| compound | symmetry | case | theory | result |
|---|---|---|---|---|
| ZrS2 | R-3m | Nb on Zr's site, in the growth that favours it most | r2SCAN+rVV10 with HSE06 band edges | formation energy with the Fermi level at midgap 0.50 eV |
| triclinic RbSb2Po4 | #2 | - | r2SCAN+rVV10 | ΔEf -0.28 eV atom⁻¹ |
| trigonal CaTiTeO6 | #149 | hole trapped by its own lattice distortion | DFT (r2SCAN) | trapping energy 0.71 eV; level energy relative to the VBM (E − E_VBM) 1.94 eV; strain energy of the distorted lattice 1.23 eV; hopping barrier 0.25 eV |
| orthorhombic Gd3Ir (001) surface | #62 | 2 Gd termination above Gd | DFT (r2SCAN) | surface energy γ 1.23 J/m^2 |
| monoclinic BiSb3Se6 | #11 | point defect Sb_{Bi}, in the growth limit that most favours this defect | r2SCAN+rVV10 with HSE06 band edges | energy of formation for net charge 0 with the electron chemical potential at the VBM 0.02 eV; energy of formation for net charge -2 with the electron chemical potential at the VBM 2.21 eV |
| Zn5TeSe4 | I-4m2 | (1110) surface, ending in Zn5TeSe4 over Zn5TeSe4, from the bulk band edges | hybrid DFT (HSE06) | VBM depth below vacuum 5.95 eV |
| wurtzite-stannite copper cadmium germanium selenide | - | point defect Cu_{Cd}, in the growth limit that most favours this defect | r2SCAN with HSE06 band edges | energy of formation for net charge 0 with the electron chemical potential at the VBM 0.73 eV; energy of formation for net charge -1 with the electron chemical potential at the VBM 0.78 eV |
| trigonal Sr3Mn2WO9 | #164 | - | DFT (r2SCAN) | magnetic moment at the Mn site 3.34 μB; magnetic moment at the W site 0.04 μB |